First-principles data

Crystal	Case	Theory	Remark	Result
gas-phase reaction SbH2(iBu) → SbH3 + Me2C=CH2	-	transition-state theory on r2SCAN-D4//PBE0-D3(BJ)	not checked against measurements	common logarithm of the unimolecular rate coefficient in the high-pressure limit (s⁻¹), 200 °C -10.4; common logarithm of the unimolecular rate coefficient in the high-pressure limit (s⁻¹), 300 °C -6.2; common logarithm of the unimolecular rate coefficient in the high-pressure limit (s⁻¹), 400 °C -3.2
monoclinic (P21/c) Hf0.5Zr0.5O2 with Ti on 6.25% of the cation sites	clamped to the polar phase's (111) plane at +1% biaxial strain, in its own lowest orientation, one quasi-random Hf15Zr15Ti2O64 cell	r2SCAN+rVV10	not checked against measurements	min(a<sub>pc</sub>, b<sub>pc</sub>, c<sub>pc</sub>) 4.915 angstrom; median of the three pseudocubic lattice parameters 5.074 angstrom; longest pseudocubic lattice parameter 5.279 angstrom
gas-phase DEA channel W(PF<sub>3</sub>) + e⁻ → W⁻ + PF<sub>3</sub>	-	B2GP-PLYP-D3(BJ)//ωB97X-D3(BJ)	not checked against measurements; includes a large, rough spin-orbit shift; a ground state's spin is unsure	minimum energy thermochemically required for the reaction at 0 K 0.15 eV
interstitial H in non-crystalline Ga-Zn oxide of metal ratio Ga:Zn = 2:1	168-atom supercell, sample 5	DD-PBE0 + transition-state theory with r2SCAN prefactors	a learned potential made the glass; the activation energy is too high, to judge by measurements	effective activation energy of defect diffusion, charge state +1, 100 to 400 °C 1.07 eV; base-10 logarithm of the diffusivity prefactor D<sub>0</sub> in cm²/s in the +1 charge state, 100–400 °C -2.4